Computed values

Zn2(Se2O4)(SeO3) [P1] by r2SCAN+rVV10 => formation energy -1.05 eV atom⁻¹